Simulation summary

According to GGA-PBE, orthorhombic ordered AlTa0.5Nb0.5O4 [Immm, No. 71] has a crystal density of 5.971 g/cc, an average distance from each atom to its closest neighbor of 1.957 Å, a unit cell dimension a of 5.998 Å, a lattice parameter b of 6.428 Å, a lattice parameter c of 6.576 Å and an average distance from Nb to its 6 nearest neighbors of 1.993 Å.

At the PBE+D4 level, a 2D slab of monoclinic Bi2TeSe2 [C2/m, No. 12] (1 ML) shows an ionization energy of 5.55 eV.

At the r²SCAN level, Sb on the Cd site (Sb_Cd) (site 2 of 4) in trigonal ordered CdSe0.75Te0.25 [P3m1, No. 156] (1/16 substitution) (remark: doubtful: the moment doesn't fit the electron count, so bands are partly filled on this k-mesh) shows a total magnetization of the cell of 0.784 μ_B and a maximum atom-resolved spin moment of 0.221 μ_B.

At the r²SCAN level, a (010)-oriented orthorhombic NbYO4 surface [Imm2, No. 44] (slab thickness = 13.2 Å) shows an ionization energy of 6.89 eV.

At the LDA level, a neutral Sn-on-Si antisite (next to 4 Si) in SnSi3 [P-4m2] (32-atom cell, Si-rich) shows a formation energy of -0.26 eV.

According to r²SCAN, orthorhombic CdAsP [I2_12_12_1, No. 24] has an E_form of -0.14 eV/atom.

At the GGA-PBE level, cubic Cd3Na [Fm-3m, No. 225] shows a unit cell dimension a of 7.213 Å.

According to GGA-PBE, monoclinic CdMg5SSe2Te3 [Cm, No. 8] has an E_form of -0.95 eV/atom.

According to SevenNet-l3i5 (machine-learned potential), rhombohedral In2GaScO6 [R3, No. 146] has an isotropic shear modulus μ (Hill approximation) of 67.35 GPa, a VRH Young's modulus of 177.6 GPa, a highest Γ-point phonon frequency of the simulation cell of 610.9 cm⁻¹, a mixing energy relative to ScInO3 and GaInO3 in the R3c structure of 4.376 meV/atom, a Poisson's ratio (Voigt–Reuss–Hill average) of 0.319 and a polycrystalline longitudinal sound velocity of 6.453 km/s.

At the r²SCAN level, Ag on the Pd site (Ag_Pd) (8-fold site) in hexagonal Pd5Ca [P6/mmm, No. 191] (1/30 substitution) shows a mean density of states in a window of roughly ±0.4 eV centred on EF of 0.759 states/eV per atom.

At the GGA-PBE level, a neutral Hf vacancy (V_Hf) (site 1 of 2) in rhombohedral ordered Hf0.75Zr0.25C [R-3m, No. 166] (32 atoms per supercell, pure elements as reference) shows a formation energy of 9.49 eV.

According to LDA, a (110)-oriented cubic Ga2CrMn surface [Fm-3m, No. 225] (slab thickness = 8.2 Å) has a mean density of states in a window of roughly ±0.2 eV centred on EF of 0.903 states/eV per atom, a spin polarisation in the vicinity of the Fermi level of -27.67 % and a maximum atom-resolved spin moment of 2.520 μ_B.

According to PBE+D3(BJ), a neutral P vacancy (V_P) (site 2 of 2) in trigonal Al6P5N [P31m, No. 157] (cell size N_atoms = 36) (remark: doubtful) has a total magnetization of the cell of 0.250 μ_B and a maximum atom-resolved spin moment of 0.048 μ_B.

According to HSE06@PBE, a sheet of BiSb3S3Te3 [Cm] (1 layer) (remark: doubtful) has an ionization energy of 5.55 eV.

At the GGA-PBE level, K2Pt4Se3S3 [Cm] shows a unit cell dimension a of 12.73 Å, a lattice parameter b of 7.340 Å, a lattice parameter c of 7.766 Å, a crystal density of 6.519 g/cc, an average distance from each atom to its closest neighbor of 2.549 Å and a conventional unit cell angle β of 123.2 °.

At the HSEsol level, a (11-20)-oriented trigonal AlBN2 surface [P3m1, No. 156] (slab thickness = 8.6 Å) shows a calculated Eg (direct) of 3.944 eV.

According to GGA-PBEsol, the (100) surface of VTaO4 [I-4m2] (3.9 Å film) has an electron affinity of 4.59 eV.

At the GGA-PBEsol level, the (11-20) surface of NbMoN2 [P-6m2] (5.8 Å film) shows an average distance from each atom to its closest neighbor of 2.070 Å, a film thickness (nucleus to nucleus) of 4.212 Å and a shortest interatomic distance of 2.011 Å.

At the GGA-PBE level, the (010) surface of Na2MnCl4 [Pbam] (18.1 Å film) shows a net magnetic moment μ of 0.71 μB/atom.

According to MACE-MPA-0 (machine-learned potential), the (010) surface of PtInSn [Pmmn] (6.8 Å film) has a surface formation energy of 0.68 J/m2.

According to LDA, a neutral Sr vacancy in Sr2BN2Br [R-3m] (24-atom cell, from the pure elements) (remark: doubtful: it includes the strain energy of another functional's geometry) has a formation energy of 7.06 eV.

According to GGA-PBEsol, hexagonal Al2CuAg [P-6m2, No. 187] has a θD from elastic constants of 351.6 K.

At the revPBE level, a (110)-oriented orthorhombic ordered K0.5Na0.5LiTe surface [Pmma, No. 51] (slab thickness = 9.3 Å) (remark: doubtful: it includes the strain energy of another functional's geometry) shows a surface formation energy of 0.25 J/m2.

According to r²SCAN+rVV10, neutral Sn on the S site (Sn_S) (site 1 of 4) in hexagonal SnW2NbS8 [P-6m2, No. 187] (cell size N_atoms = 36) has an avg. 1NN radial relaxation around the defect (+ outward, − inward) of 0.041 Å and a displacement d_max of the most displaced host atom of 0.406 Å.